Calculated properties

Task: estimate the HSE06 hybrid DFT result for Se<sub>O</sub> in melt-quenched amorphous hafnium-oxygen (33.3 at.% Hf and 66.7 at.% O) (site-averaged) (remark: this method failed its lab check; a learned potential made the glass).
Answer: (+2/0) level relative to the valence band maximum 2.49 eV and (+2/0) level's depth below the conduction band minimum 3.12 eV